Calculated properties

With PBEsol, we obtain for ZrNbMn4 (F-43m) a magnetic moment of 0.47 μB per atom.